Calculated properties

r2SCAN+D3(BJ) gives the (110) surface of zinc-blende AlP (space group F-43m) (7.7 Å film) (remark: doubtful: it includes the strain energy of another functional's geometry) a surface energy of 1.17 J/m2.
AM05 gives the (001) surface of rock-salt RbF (space group Fm-3m) (11.5 Å film) a surface energy of 0.18 J/m2.
GGA-PBE predicts that the (0 1 0) face of M'-yttrium tantalate (space group P2/c, #13) (16.6 Å film) has a surface energy of 0.59 J/m2.
PET-OMAD-S+D3(BJ) (machine-learned potential) predicts that the (11-20) face of ordered Ga0.5Al0.5N (space group P3m1, #156) (7.9 Å film) has a surface energy of 2.53 J/m2.
EAM (force field) gives the (1 0 0) face of Ti2W3 intermetallic (space group C2/m, #12) (19.3 Å film) a surface energy of 2.69 J/m2.
PBE+D3(BJ) gives the (0 1 0) face of Ga4InAlP4As2 (space group Cm, #8) (17.8 Å film) (remark: doubtful: it includes the strain energy of another functional's geometry) a surface energy of 0.97 J/m2.
r²SCAN predicts that the (010) surface of HfTiCSi (space group Pmc21) (14.4 Å film) (remark: doubtful: it includes the strain energy of another functional's geometry) has a surface energy of 2.14 J/m2.
LAK predicts that the (1 1 0) face of MgAgAs-type SnAuSc (16.1 Å film) (remark: doubtful: it includes the strain energy of another functional's geometry) has a surface energy of 1.22 J/m2.
PET-OMat-S (machine-learned potential) gives the (10-10) face of ordered Hg0.5Zn0.5S (space group P63mc, #186) (10.2 Å film) a surface energy of 0.26 J/m2.
r²SCAN gives the (11-20) face of ordered Zr0.5Ti0.5C (space group R-3m, #166) (8.0 Å film) (remark: doubtful: it includes the strain energy of another functional's geometry) a surface energy of 3.50 J/m2.
LAK gives the (1 0 0) face of barite-type barium selenate (4.6 Å film) (remark: doubtful: it includes the strain energy of another functional's geometry) a surface energy of 0.51 J/m2.
GGA-PBEsol gives the (11-20) surface of Y2ScInN4 (space group R3m) (5.0 Å film) a surface energy of 2.41 J/m2.
r²SCAN gives the (11-20) face of MgZr intermetallic (space group R-3m, #166) (6.1 Å film) a surface energy of 1.43 J/m2.
PET-OMat-S (machine-learned potential) gives the (11-20) face of Ga4P2AsSb (space group R3m, #160) (6.1 Å film) a surface energy of 0.55 J/m2.
EAM (force field) predicts that the (110) surface of B2 AlPt (space group Pm-3m) (10.8 Å film) has a surface energy of 1.36 J/m2.
GGA-PBEsol gives the (0 0 1) face of TaW2 intermetallic (space group Fmmm, #69) (6.7 Å film) a surface energy of 3.61 J/m2.
optB86b-vdW gives the (0 0 1) face of Ta3Ge4Si2 (space group C2, #5) (20.0 Å film) (remark: doubtful: it includes the strain energy of another functional's geometry) a surface energy of 2.26 J/m2.
PET-OMat-S+D3(BJ) (machine-learned potential) gives the (1 0 0) face of ordered Sn0.5Ge0.5O2 (space group Cmmm, #65) (12.9 Å film) a surface energy of 1.29 J/m2.
GGA-PBE predicts that the (0 0 1) face of fcc nickel (19.3 Å film) has a surface energy of 2.22 J/m2. Experiment gives Ni (Fm-3m) a mean surface energy of 2.28 J/m².
PBE+D3(BJ) gives the (1 1 0) face of B1 barium sulphide (6.8 Å film) (remark: doubtful: it includes the strain energy of another functional's geometry) a surface energy of 0.92 J/m2.
LDA gives the (0 0 1) face of cobalt monoboride (CoB) (space group Pnma, #62) (7.8 Å film) (remark: doubtful: it includes the strain energy of another functional's geometry) a surface energy of 3.80 J/m2.
optB86b-vdW gives the (1 1 0) face of B2 nickel monoaluminide (space group Pm-3m, #221) (12.1 Å film) (remark: doubtful: it includes the strain energy of another functional's geometry) a surface energy of 1.82 J/m2.
MACE-MPA-0 (machine-learned potential) gives the (11-20) face of lithium indium sulfide (LiInS2) (space group R3m, #160) (5.6 Å film) a surface energy of 0.43 J/m2.
MACE-MPA-0 (machine-learned potential) gives the (1 1 0) face of rock-salt magnesium sulphide (3.7 Å film) a surface energy of 0.59 J/m2.
PET-OMat-S (machine-learned potential) predicts that the (11-20) face of AgIn intermetallic (space group P-6m2, #187) (9.7 Å film) has a surface energy of 0.40 J/m2.
PET-OMat-S (machine-learned potential) predicts that the (110) surface of ScTaFe2 (space group Fm-3m) (8.6 Å film) has a surface energy of 2.06 J/m2.
PET-OMAD-S (machine-learned potential) predicts that the (11-20) surface of MgCdZn2S4 (space group P3m1) (9.8 Å film) has a surface energy of 0.44 J/m2.
PET-MAD-S 1.6 (machine-learned potential) gives the (1 0 0) face of potassium tetrafluorogallate (KGaF4) (space group I-4m2, #119) (14.9 Å film) a surface energy of 0.09 J/m2.
PET-MAD-S 1.6 (machine-learned potential) predicts that the (1 1 0) face of ordered TiSi0.5Ge0.5 (space group P2/m, #10) (9.1 Å film) has a surface energy of 1.33 J/m2.
GGA-PBE gives the (1 1 0) face of TaRu2Al intermetallic (space group P4/mmm, #123) (4.4 Å film) a surface energy of 2.35 J/m2.
rSCAN predicts that the (11-20) face of ordered Ga0.5Al0.5Sb (space group R3m, #160) (11.0 Å film) (remark: doubtful: it includes the strain energy of another functional's geometry) has a surface energy of 0.60 J/m2.
r2SCAN+D4 gives the (110) surface of zinc-blende ZnS (space group F-43m) (11.4 Å film) (remark: doubtful: it includes the strain energy of another functional's geometry) a surface energy of 0.66 J/m2.